DFT results

Calculations on BaPt$_{2}$S$_{3}$ (P4$_{1}$2$_{1}$2) (under biaxial strain of +1.6% in the (001) plane, other dimensions fixed) with PBE yield a strain energy E$_{s}$ of 4.569 meV atom⁻¹ and an average in-plane stress (σ$_{xx}$ + σ$_{yy}$)/2 (tensile > 0) of 1.994 GPa.